DFT results

Calculations on the band of the O-H stretch of weakly hydrogen-bonded OH bonded to Si (the higher in wavenumber of 2 such; 2 modes per cell) at the reacting site before the step O-SiMe3* + SiCl4 → O-SiCl3* + SiMe3Cl (earlier: SiMe3(NMe2) binds at O-H and loses NMe2 as HNMe2) on α-cristobalite SiO2(101) with 4.9 single silanols per nm² (1.6 nm² cell) with r2SCAN+rVV10 yield an avg. bond length (stretching bonds) of 0.965 Å, a k$_∥$ (Cartesian, interatomic, along the bond) of 48.6 eV/Å² and a H···O hydrogen-bond length of 2.42 Å.